antifluorite Mg2C by DFT-r2SCAN -> D_calc 2.53 g cm⁻³, formation energy with respect to competing phases 161 meV/atom, cohesive energy of the solid 3.52 eV/atom; vs experimental value: density 2.503 g/cm³ (cubic)
intermetallic Ta5Mn3 [P4/mmm] by PBEsol+DMFT at 600 K with a fixed double counting, paramagnetic -> gap in the paramagnetic DMFT spectral function 0.0 eV, DMFT mass enhancement 1.13, γ_DMFT per f.u. 7.8 mJ/(mol K²), max. local √⟨m_z²⟩ (DMFT) 1.78 Bohr magnetons, largest long-lived local moment along one axis in paramagnetic DMFT 0.10 Bohr magnetons
MgCoO2 [P21/m] by PBEsol+DMFT at 600 K, paramagnetic -> max. local √⟨m_z²⟩ (DMFT) 2.90 Bohr magnetons, largest long-lived local moment along one axis in paramagnetic DMFT 2.87 Bohr magnetons, E_g (DMFT, paramagnetic) 4.2 eV
Ca4Fe9O17 [C2] by DFT-r2SCAN -> D_calc 4.45 g cm⁻³, formation energy with respect to competing phases 15 meV/atom, cohesive energy of the solid 5.39 eV/atom, N(E_F) 0.18 per eV per atom
intermetallic CaPd7 [Fm-3m] by MS2 (remark: the magnetic order is undecided) -> maximum local magnetic moment 0.20 Bohr magnetons, J_s 0.12 T, magnitude of the spin polarization at the Fermi level 41 %, ferromagnetic stabilization energy relative to the lowest competing magnetic order 1 meV per magnetic atom
Ba2Ta2O7 (barium tantalum oxide) [Cmcm] by TASK -> computed TASK lowest direct band gap minus fundamental band gap 0.00 eV
Pb2PtO4 [Pbam] by DFT-HSE06 -> computed direct band gap 1.11 eV, computed energy gap including spin-orbit interaction 1.14 eV
BaUSi2O8 [Cmcm] by DFT-r2SCAN -> magnetic moment 0.00 Bohr magnetons per atom
KFeAlH6 [Imma] by DFT-r2SCAN -> volume 8.7 Å³/atom
CoV2Se4 (cobalt vanadium selenide) [C2/m] by DFT-r2SCAN -> volume 18.9 Å³/atom
Li2MgSiS4 [Pmn21] by DFT-HSE06 -> E_form -1.29 eV/atom
La2Ni4GeP3 [P4mm] by DFT-r2SCAN -> volume 15.9 Å³/atom